When La4Bi3Te (space group No. 13) is calculated with r2SCAN meta-GGA, the density of states within about 0.4 eV of the Fermi level is 0.352 states/eV per atom. We ran PBEsol+D3(BJ) on B6P5As (space group No. 8) (+3.38% shear strain between [001] and [010]) and found that its calculated band gap is 0.88 eV. We ran HSE06 hybrid DFT on RbPbRhF6 (space group No. 216) (at 6 GPa) and found that its lattice constant a is 7.901 Å, its density is 6.862 g/cm³, its mean distance to the nearest neighbour is 2.138 Å, its shortest distance from Rh to its first shell of neighbours is 1.950 Å, its longest distance from Rh to its first shell of neighbours is 1.950 Å and its change in volume is -10.17 %. We ran r2SCAN meta-GGA on TaMoCN (space group No. 156) (-0.5% biaxial strain in the (0001) plane) and found that its density of states within about 0.4 eV of the Fermi level is 0.361 states/eV per atom, its energy relative to the unstrained cell is 1.262 meV/atom and its mean in-plane stress, positive in tension is -3.664 GPa.